Computed values

Q: What does GGA-PBEsol give for Al3GaSSe4Te (Pm)?
A: The volume is 27.5 Å3/atom.

Task: estimate the EAM (force field) result for AgCu6 (Immm).
Answer: volume 12.7 Å3/atom

Task: estimate the r2SCAN meta-GGA result for La2CoAg (P21/m).
Answer: volume 25.4 Å3/atom

Q: What does PET-MAD-S 1.6 (machine-learned potential) give for LaRh4In6 (I-42m)?
A: The volume is 21.6 Å3/atom.

Q: What does TM give for Fe8Mn3Si5 (Pm-3m)?
A: The volume is 10.5 Å3/atom.

Q: What does GGA-PBEsol give for ScMnPt2 (I4/mmm)?
A: The volume is 15.5 Å3/atom.

Task: estimate the GGA-PBEsol result for Cu8NiPd3Si4 (Immm).
Answer: volume 12.1 Å3/atom

Task: estimate the PET-OMat-S (machine-learned potential) result for Al8IrTi2 (P4/mmm).
Answer: volume 16.3 Å3/atom